When monoclinic CoHo₂Ge₂ (space group C2/m) is calculated with r2SCAN, the Ge 4p orbital occupancy per atom is 3.1 and the centre of gravity of the occupied Ge 4p states with respect to the Fermi energy is -2.90 eV.